Calculated properties

| Formula | Symmetry | Case | Theory | Remark | Result |
|---|---|---|---|---|---|
| TiNb intermetallic | No. 129 | (101) facet, film 11.6 angstroms in thickness | PET-OMat-S (machine-learned potential) | - | surface energy σ 1.81 J/m^2 |
| Rh<sub>8</sub>Co intermetallic | No. 139 | (001) facet, film 3.7 angstroms in thickness | HISS | not the ground state; doubtful | work function Φ 4.41 eV |
| CuNiO<sub>2</sub> (copper nickel oxide) | No. 194 | - | mBEEF | - | D(E) averaged from about 0.4 eV below to about 0.4 eV above E<sub>F</sub> 0.421 states/eV per atom; spin polarisation of the electronic states near the Fermi level 96.51 %; maximum spin magnetic moment on a single atom 1.107 μB |
| GaAl4Sb5 | I-4m2 | (100) surface, 4.4 Å film | r²SCAN | - | ionization energy 5.32 eV |
| Ba2PtPdGa6 | R-3m | - | GGA-PBEsol | - | mean atomic volume 22.0 A^3/atom |
| ScHf<sub>2</sub>Ir<sub>9</sub> intermetallic | No. 123 | - | GGA-PBEsol | - | D(E) averaged from about 0.4 eV below to about 0.4 eV above E<sub>F</sub> 0.841 states/eV per atom |
| InGaTeS | Pm | - | LDA | doubtful: it includes the strain energy of another functional's geometry | E<sub>form</sub> -0.40 eV atom⁻¹ |
| Ba<sub>3</sub>Pd<sub>2</sub>Cu<sub>2</sub> intermetallic | No. 12 | (010) facet, film 10.9 angstroms in thickness | GGA-PBEsol | - | D(E) averaged from about 0.2 eV below to about 0.2 eV above E<sub>F</sub> 0.531 states/eV per atom |